DFT results

Crystal	Symmetry	System	Theory	Result
BaLaS2	R-3m, #166	-	r2SCAN meta-GGA	magnetization M 0.00 μB per atom
O4PdSb	I41md, #109	(110) slab	r2SCAN meta-GGA	surface energy 1.12 J m⁻²
CrO6Pb2Ta	R-3, #148	-	r2SCAN meta-GGA	average volume per atom 12.5 Å³/atom
COZr2	R-3m, #166	(0001) slab	r2SCAN meta-GGA	workfunction 4.20 eV
3R-copper indium oxide	-	-	HSE06 hybrid DFT	theoretical smallest direct gap 2.65 eV; theoretical E_gap with SO coupling 1.70 eV; calculated density 6.37 g/cm3; signed distance to the hull of all other phases (positive above) -9 meV per atom
Tl4In3AlS8	Cc	-	r2SCAN+rVV10	calculated density 5.60 g/cm3
AgAsBr5Ca2Y	P3m1, #156	-	r2SCAN+rVV10	G 12 GPa; E 30 GPa
NaCa4Ag2Te6	R-3m	-	r2SCAN meta-GGA	E_form -1.28 eV atom⁻¹
NbBO4	I41/amd	-	HSE06 hybrid DFT	magnetization M 0.00 μB per atom
BaKO12SrTi4Y	Pmm2, #25	-	r2SCAN meta-GGA	electron polaron level below the CBM 0.51 eV; self-trapping energy of the electron polaron 0.01 eV; energy level below the CBM of an electron self-trapped on Ti 0.51 eV
Be2PPd3	P4/mmm, #123	-	GGA-PBEsol	average volume per atom 13.4 Å³/atom
MoW7	R-3m, #166	(01-12) slab	r2SCAN meta-GGA	surface energy 3.46 J m⁻²